Computed values

Compound	System	Method	Hirshfeld charge on As [e]	Hirshfeld fragment charge of the amide (NH2) ligand [e]	Hirshfeld charge on each tert-butylamido ligand [e]
gaseous As(NH2)(NHtBu)2	name: aminobis(tert-butylamino)arsine	ωB97X-D3(BJ)	0.31	-0.11	-0.11